Computed values

compound & space group & method & result \\
\hline
tetragonal MgPb$_4$S$_3$Se$_2$ & I4mm & HSE06 hybrid DFT & theoretical energy band gap 1.2 eV \\
orthorhombic AgLaBaS$_3$ & Cmcm & HSE06 hybrid DFT & V/N 26 A^3/atom \\